Q: What does Ziman's formula (on r2SCAN's electron-phonon coupling, with PBEsol's spin-orbit correction) give for TaW3N (tantalum tungsten nitride) [P4/nmm] (spin-orbit: if heavy)?
A: The d ln ρ_e-ph/dT at room temperature (r2SCAN, SOC-corrected where applicable) is 0.376 % per K.